Computed values

When I4mm BaSrTi2O6(100) [perovskite (110)] on F-43m SiGe(110) is calculated with r²SCAN+rVV10 with HSE06 band edges, the VBM of BaSrTi<sub>2</sub>O<sub>6</sub> relative to SiGe is -3.15 eV and the CBM of BaSrTi<sub>2</sub>O<sub>6</sub> relative to SiGe is -0.85 eV.